Computed values

Task: estimate the r²SCAN+U result for monoclinic Cu2Ge3O8 (C2/m).
Answer: density 5.87 g/cm³ and energy relative to competing phases 61 meV per atom

Task: estimate the r²SCAN+U result for rhombohedral CdMn2UO6 (R3).
Answer: density 7.06 g/cm³ and energy relative to competing phases 33 meV per atom

Task: estimate the r2SCAN result for tetragonal Zr2IrSn (P4/mmm).
Answer: density 10.36 g/cm³, energy relative to competing phases 280 meV per atom, cohesive energy of the solid 5.97 eV atom⁻¹ and DOS(EF) 0.84 per eV per atom

Q: What does HSE06 give for triclinic Ga2NbO5 (P-1)?
A: The density is 5.60 g/cm³.

Q: What does r2SCAN give for orthorhombic CrGe3 (Pmma)?
A: The density is 5.55 g/cm³, the energy relative to competing phases is 129 meV per atom, the cohesive energy of the solid is 3.66 eV atom⁻¹ and the DOS(EF) is 0.23 per eV per atom.

Q: What does r2SCAN give for trigonal Ru3Au5 (P-3m1)?
A: The density is 16.67 g/cm³, the energy relative to competing phases is 49 meV per atom, the cohesive energy of the solid is 4.45 eV atom⁻¹ and the DOS(EF) is 0.47 per eV per atom.

Task: estimate the r²SCAN+rVV10 result for tetragonal MgAl2SnSb4 (I-42m).
Answer: density 4.50 g/cm³ and cohesive energy of the solid 3.20 eV atom⁻¹

Q: What does r2SCAN give for monoclinic Ca3HfO5 (C2/m)?
A: The density is 4.79 g/cm³, the energy relative to competing phases is 72 meV per atom and the cohesive energy of the solid is 6.37 eV atom⁻¹.

Task: estimate the r2SCAN result for monoclinic NbO(PO4) (Cc).
Answer: density 3.76 g/cm³, energy relative to competing phases 11 meV per atom and cohesive energy of the solid 6.11 eV atom⁻¹

Q: What does PBEsol give for orthorhombic V9InSn2 (Cmcm)?
A: The density is 7.53 g/cm³, the energy relative to competing phases is 32 meV per atom and the DOS(EF) is 1.05 per eV per atom.

Q: What does r2SCAN give for monoclinic BaNb2Co2As4 (P21/m)?
A: The density is 6.84 g/cm³, the energy relative to competing phases is 33 meV per atom, the cohesive energy of the solid is 4.65 eV atom⁻¹ and the DOS(EF) is 0.48 per eV per atom.

Task: estimate the r2SCAN result for tetragonal Ba4Bi2Te (I-42d).
Answer: density 6.05 g/cm³, energy relative to competing phases -35 meV per atom and cohesive energy of the solid 3.62 eV atom⁻¹

Q: What does r²SCAN+rVV10 give for orthorhombic Sn2WO4 (Pbam)?
A: The density is 7.56 g/cm³, the energy relative to competing phases is 84 meV per atom and the cohesive energy of the solid is 5.51 eV atom⁻¹.

Task: estimate the r²SCAN+rVV10 result for monoclinic V2OS3 (Pm).
Answer: density 3.81 g/cm³, energy relative to competing phases 58 meV per atom, cohesive energy of the solid 5.07 eV atom⁻¹ and DOS(EF) 0.16 per eV per atom

Q: What does r²SCAN+rVV10 give for orthorhombic Y2Cu2MgS5 (Cmc21)?
A: The density is 3.92 g/cm³, the energy relative to competing phases is 72 meV per atom and the cohesive energy of the solid is 4.98 eV atom⁻¹.

Task: estimate the r2SCAN result for monoclinic Sc4ZrN2 (C2/m).
Answer: density 4.21 g/cm³, energy relative to competing phases 34 meV per atom, cohesive energy of the solid 5.71 eV atom⁻¹ and DOS(EF) 0.48 per eV per atom